First-principles data

## Al9NiRu2Ta4 (P4mm)
DFT (r2SCAN) results
C33: 212.2 GPa
C44: 94.63 GPa
Poisson's ratio νH in the Hill approximation: 0.314
vL (polycrystal): 5.573 km/s
speed of sound (shear waves, polycrystal): 2.903 km/s
ΘD (elastic): 391.1 K

## COTe (R3m), uniaxially strained by -1% along [11-20]
optB88-vdW results
elastic strain energy: 0.083 meV/atom
uniaxial stress (tension positive): -0.100 GPa

## ordered Sc4.5Al1.5N (P-3m1), ε_biax = +1.5% in the (0001) plane
DFT (r2SCAN) results
DOS within ~0.4 eV of EF: 0.787 states/eV per atom
elastic strain energy: 5.520 meV/atom
mean in-plane stress σ∥ (positive = tensile): 3.135 GPa

## CdPb3Se4 (I-42m)
hybrid DFT (HSE06) results
theoretical smallest valence-to-conduction band gap at the same k-point: 1.423 eV
hole effective mass mh* harmonically averaged over directions: 0.609 mₑ

## CuAgB2Se4 (I-4), +1.5% biaxial strain in the (001) plane
DFT (PBEsol) results
volume per atom: 17.8 Å³ per atom

## Cu3Mg2Si4Sr2Zn (Cm)
WC results
DOS within ~0.4 eV of EF: 0.382 states/eV per atom

## Nb8Ni3Pd (C2/m)
DFT (PBEsol) results
lowest optical phonon frequency at Γ (imaginary shown as negative): 92.29 cm⁻¹

## ordered CrCo4In2.5Ga0.5 (I4/mmm)
DFT (r2SCAN) results
DOS within ~0.4 eV of EF: 0.779 states/eV per atom
spin polarization near EF: -6.80 %
largest local magnetic moment (spin contribution): 1.853 Bohr magnetons